Computed values

## monoclinic AlGaInSb3 in Cc
r2SCAN results
average of the 4 shortest interatomic distances from the Sb site: 2.723 Å

## Hg4Zn2S3Se3 in P3m1, -0.75% biaxial strain in the (0001) plane
r2SCAN results
lowest optical-branch frequency at the BZ center (negative for an imaginary mode): 14.85 1/cm

## orthorhombic Al2In2NP3 in Amm2, -4.5% biaxial strain in the (001) plane, other dimensions held
MACE-MPA-0+D3(BJ) (machine-learned potential) results
strain energy: 52.85 meV atom⁻¹
average in-plane stress (tensile positive): -10.59 GPa

## monoclinic LuYSbTe in C2/m
r2SCAN+D3(BJ)-ATM results
volume: 28 A^3/atom

## rhombohedral AlGa2InO6 in R-3, +1.5% biaxial strain in the (0001) plane, other dimensions held
HSE06 results
calculated energy band gap: 4.1 eV

## monoclinic GaAl3S4Te2 in Cm
PBEsol results
lowest optical-branch frequency at the BZ center (negative for an imaginary mode): 30.54 1/cm

## Ir4NbV3 in I4/mmm
HSE06 results
lowest optical-branch frequency at the BZ center (negative for an imaginary mode): 68.60 1/cm

## orthorhombic Al2AsBi in C222
PET-OMat-S (machine-learned potential) results
formation enthalpy: -0.2 eV atom⁻¹

## cubic MgAgAuY in F-43m
optB86b-vdW results
volume: 20 A^3/atom

## Bi2Sn3P6 in R3m
r2SCAN+SOC results
density of electronic states g(E) within roughly 0.4 eV on either side of the Fermi level: 0.262 states/eV per atom

## In4N3As in P3m1, -2.4% uniaxial strain along [0001]
PBEsol results
strain energy: 4.659 meV atom⁻¹
uniaxial stress (+ tensile, − compressive): -3.349 GPa

## trigonal Al3In3As2Sb4 in P3m1
PBEsol results
remark: without LO-TO splitting
highest optical phonon frequency at Γ: 345 1/cm

## trigonal Zr2HfS2Se4 in P3m1, +1.5% biaxial strain in the (0001) plane, other dimensions held
GLLB-SC results
calculated smallest direct gap: 1.917 eV

## monoclinic SnCaCu2Se3S in Cm
PET-OMat-S (machine-learned potential) results
bulk modulus K: 49 GPa

## triclinic IrNiTa10 in P-1
PET-OMat-S (machine-learned potential) results
formation enthalpy: -0.2 eV atom⁻¹

## Zr2S3Te in P3m1
LDA results
density of electronic states g(E) within roughly 0.2 eV on either side of the Fermi level: 0.248 states/eV per atom

## tetragonal PdBaGe3 in I4mm, -3% uniaxial strain along [110]
PBEsol results
lowest optical-branch frequency at the BZ center (negative for an imaginary mode): 98.15 1/cm

## monoclinic Hg2CdMg3S6 in C2/m
HLE17 results
m_e*: 0.30 m₀

## cubic Pd7Co in Fm-3m
r2SCAN results
volume: 15 A^3/atom

## tetragonal GaZnBa2 in P4/mmm
mBEEF results
formation enthalpy: -0.2 eV atom⁻¹

## tetragonal Ni2CuPt in P4/mmm
PBEsol+SOC results
density of electronic states g(E) within roughly 0.4 eV on either side of the Fermi level: 1.401 states/eV per atom
highest spin moment of any atom: 0.460 μ_B
maximum on-site orbital magnetic moment (absolute value): 0.060 μ_B

## rhombohedral NiFeF6 in R-3
r2SCAN results
net magnetic moment μ: 0.2 Bohr magnetons per atom

## tetragonal FeLa3Sb in P4mm
MACE-MPA-0 (machine-learned potential) results
formation enthalpy: -0.5 eV atom⁻¹

## tetragonal KHI2 in I4/mcm, +1.5% biaxial strain in the (001) plane
r2SCAN results
remark: without LO-TO splitting
highest optical phonon frequency at Γ: 731 1/cm

## trigonal RuZrHfN3 in P3m1
PET-OMat-S (machine-learned potential) results
lowest optical-branch frequency at the BZ center (negative for an imaginary mode): 104.2 1/cm

## tetragonal Zn2PdTa in P4/mmm
PET-OMat-S (machine-learned potential) results
formation enthalpy: -0.2 eV atom⁻¹

## tetragonal ZnCaO2 in I41/amd
SevenNet-0 (machine-learned potential) results
lowest optical-branch frequency at the BZ center (negative for an imaginary mode): -117.3 1/cm

## trigonal Ga2ZnCu2Mg in P-3m1, on the lattice of MgIr2ZnGa2
PBEsol results
ρ_0λ along c: 8.626 10⁻¹⁶ Ω m²

## tetragonal Pb2CdMgAs4 in I-4, on the lattice of MgCdPb2P4
SevenNet-l3i5 (machine-learned potential) results
lowest optical-branch frequency at the BZ center (negative for an imaginary mode): 31.20 1/cm

## LaNiO4 in P-1, +2% uniaxial strain along [001]
PBEsol results
remark: without LO-TO splitting
highest optical phonon frequency at Γ: 893 1/cm

## LuAu2In in Fm-3m
PBEsol results
electron-phonon coupling parameter: 0.612
electronic mean free path at room temperature: 6.820 nm

## Ba2TiTaO6 in Fm-3m
PBEsol results
density of electronic states g(E) within roughly 0.2 eV on either side of the Fermi level: 0.215 states/eV per atom
shear modulus (VRH average): 106.8 GPa
VRH-averaged elastic modulus E: 267.9 GPa
C11: 333.2 GPa
C12: 105.3 GPa
C44: 102.3 GPa